Q: What does r2SCAN+rVV10 give for the reaction Se-Se + HCl → Se-Cl + H-Se of one molecule with one Se-Se bond in glassy GeSe2 (at one 2.35 Å bond picked as typical, with the attacked Se bonded to 1 Se and 1 Ge, and the leaving Se to 1 Se and 1 Ge at an angle of 99° to the bond, in the product) (remark: a learned potential made the glass)?
A: The d(Se_attacked–Se_leaving) is 3.87 Å, the internuclear distance r between the attacked selenium and the chlorine of the attacking molecule is 2.20 Å, the d(Cl_molecule–H_transferred) is 4.28 Å and the r(leaving Se···transferred H) is 1.56 Å.